Computed values

formula	case	method	remark	principal ²⁵Mg hyperfine value (smallest in size) [MHz]	principal ²⁵Mg hyperfine value (middle in size) [MHz]	principal ²⁵Mg hyperfine value (largest in size) [MHz]
monoclinic HfO₂	Hf-site Mg paired with Hf-site Zr (MgHf–ZrHf), charge -1, spin 1/2, about C1 symmetry, nucleus: Mg with 6 O at 2.02 to 2.24 Å, part of the defect, 2.17 Å from the atom with the most spin	HSE06	this charge is never the stable one; the isotropic part lacks core polarization	1.46	2.20	2.22